elementary step C₂H₅* + * → CH₃CH* + H* on Rh(111); RPBE//rev-vdW-DF2; forward barrier E_a,fwd, referenced to the adsorbed reactant 0.45 eV
formation of surface-bound ethylcyclopentadienyl and SiCl from adsorbed cyclo[C(CH₂CH₃)(SiCl)CHCHCHCH] on the Si termination of CoSi₂(111); RPBE//rev-vdW-DF2; forward barrier E_a,fwd, referenced to the adsorbed reactant 0.66 eV
reaction MoCpN(CO)2* → MoN(CO)2* + (Cp)* on Mo(110); optB88-vdW//rev-vdW-DF2 (remark: the same calculation in rev-vdW-DF2 missed its lab check; only an estimate, as no saddle converged); forward barrier E_a,fwd, referenced to the adsorbed reactant 2.25 eV
the reaction cyclo[CCCH2CH2CCCHCH]* → CCH2CH2CCCHCHC* on Ru(0001); RPBE//rev-vdW-DF2; forward barrier E_a,fwd, referenced to the adsorbed reactant 0.56 eV
CCHCHCCCH₂CH₂CO* → CH₂CH₂CCCHCHC* + CO* on Ir(211); rev-vdW-DF2 (remark: this method missed its lab check); forward barrier E_a,fwd, referenced to the adsorbed reactant 0.82 eV
reaction Mo((CH3)3CN)* → Mo* + (CH3)3CN* on Mo/Si-terminated tetragonal MoSi2(110); r2SCAN+rVV10//rev-vdW-DF2 (remark: the same calculation in rev-vdW-DF2 missed its lab check; the saddle is mainly another motion than the bond's breaking); forward barrier E_a,fwd, referenced to the adsorbed reactant 0.35 eV
reaction TiCpCl3* → Ti(cyclo[CCHCHCHCH])Cl3* + H* on Si-terminated C49-TiSi2(021) (axes a < c < b); RPBE//rev-vdW-DF2 (remark: further bonds break past the saddle; the reactant is unbound in this method, so this means little); forward barrier E_a,fwd, referenced to the adsorbed reactant 1.05 eV
the reaction RuH2(PF3)* → RuH2* + PF3* on Al-terminated RuAl(100); RPBE//rev-vdW-DF2; forward barrier E_a,fwd, referenced to the adsorbed reactant 1.72 eV
the reaction SiH2I2* → SiHI2* + H* on Si-terminated IrSi(011) (axes b < a < c); r2SCAN+rVV10//rev-vdW-DF2 (remark: the same calculation in rev-vdW-DF2 missed its lab check; it probably has a faster way to split); forward barrier E_a,fwd, referenced to the adsorbed reactant 0.02 eV; E_a,app (from the gas-phase reactant) -0.83 eV
surface reaction Mo(NH₂)F₄(ads) → Mo(NH₂)F₃(ads) + F(ads) on the Mo/N-terminated (001) plane of β-Mo₂N; r2SCAN+rVV10//rev-vdW-DF2 (remark: the same calculation in rev-vdW-DF2 missed its lab check; may include the slab's own magnetism); forward barrier E_a,fwd, referenced to the adsorbed reactant 0.94 eV
the reaction CH* → C* + H* on Al/Rh-terminated RhAl(110); r2SCAN+rVV10//rev-vdW-DF2 (remark: the same calculation in rev-vdW-DF2 missed its lab check); forward barrier E_a,fwd, referenced to the adsorbed reactant 1.48 eV
the reaction Ti(N(CH3)2)3(Cp)* → Ti(CH3NCH2)(N(CH3)2)2(Cp)* + H* on Al-terminated γ-TiAl(110); RPBE//rev-vdW-DF2 (remark: the reactant is unbound in this method, so this means little); forward barrier E_a,fwd, referenced to the adsorbed reactant 1.47 eV